{"compound": "glassy In2O3", "system": "In atom (neighbours O at 2.10, 2.10, 2.31, 2.32 and 2.48 Å; H at 1.85 Å; nearest metal In at 3.25 Å; 1.85 Å from the defect) at an O vacancy holding one H (charge +1; as H on metal; the missing O was bonded to 4 In; nearest metals In at 2.3 Å, In at 2.4 Å, In at 2.5 Å, In at 2.5 Å and In at 3.0 Å)", "method": "LAK on r2SCAN geometries", "remark": "such values missed their lab check, which had only other elements; a learned potential made the glass; the sign means little, as η is near 1", "¹¹⁵In nuclear quadrupole coupling constant (C_Q) [MHz]": 262, "quadrupole asymmetry parameter η": 0.87}
{"compound": "cubic La2O3", "space_group": "Ia-3", "system": "Pt on La's site, on the 24d site with 6 O neighbours at a mean 2.45 Å", "method": "DD-RSH-CAM", "remark": "spin-orbit coupling matters here, and is left out; less sure for a partly filled d or f shell; r2SCAN misplaces the host's 4f levels; the host's gap may be too wide", "(-/0) acceptor level above the valence band [eV]": 2.62, "(-/0) acceptor level below the conduction band [eV]": 3.59, "(3-/-) transition level above the valence band [eV]": 3.88, "(3-/-) transition level below the conduction band [eV]": 2.34}
{"compound": "the transition state in the aqueous oxidation of the Ge-Si bond of Ge(SiH3)2(OH)-SiH3 (a cluster model of SiGe) by H2SO5", "system": "3 further explicit waters, etchant at 1 mol/L, its parts already together, one-step oxidation; at this point: Ge-O forms, Si-O forms, Ge-Si breaks, O-O breaks and 2 H transfers", "method": "B3LYP-D4/C-PCM", "d(Ge–Si) for the bond to the leaving group [Å]": 2.468, "imaginary frequency magnitude [cm-1]": 367, "Ge-O distance (forming bond) [Å]": 2.746, "∠(forming bond, bond to LG) [degrees]": 41}
{"compound": "gas-phase dissociation CrO2H(NMe2)⁻ → CrO2(NMe2)⁻ + H", "method": "ωB97M-V//ωB97X-D3(BJ)", "remark": "not checked against measurements; unsure, as CCSD(T) disagrees; the double hybrid and the other functionals disagree", "energy of dissociation at 0 K [eV]": 2.30}